Calculated properties

Si on C's site near the interface of SiO2 on 4H-SiC(1-100), 2.1 Å into the 4H-SiC from interface 2, at a site bonded to 4 Si | DFT-HSE06 (remark: one site in one model; a metastable level; includes a wider rearrangement of the stack; its rebonding leaves an atom further out short of a bond; not converged with the cell's size; its depth differs with its charge; this method missed its lab check) | transition level above valence band of 4H-SiC (+4/+3) 0.31 eV | transition level below conduction band of 4H-SiC (+4/+3) 2.83 eV | transition level above valence band of amorphous SiO2 (+4/+3) 2.80 eV | transition level below conduction band of amorphous SiO2 (+4/+3) 4.67 eV